First-principles data

optB86b-vdW run on PbBi2Te2Se2 [R-3m, no. 166] finished: volumetric mass density = 7.77 g/cm3, formation energy ΔEcp relative to the most competing phases = -3 meV/atom
HSE06+D3 run on In2Se3 [P-3m1] finished: heat of formation = -0.6 eV per atom; vs lab value: In2Se3 (phase not stated): formation enthalpy -82 kcal/mol (298 K)
DFT-r2SCAN run on NaBa3SbO6 [R-3c] finished: computed energy band gap = 3.7 eV
r2SCAN with independent particles and HSE06's gap run on Ba2HfSbO6 [Cmmm], gap: HSE06, wavelength: 589, thickness: 500 finished: polarization-dependent absorption edge shift = 0.02 eV, abs. coeff. (589 nm) = 0.00 per μm, maximum theoretical power conversion efficiency (PCE) of a solar absorber layer 500 nm thick = 7.4 %, independent-particle electronic dielectric constant = 4.71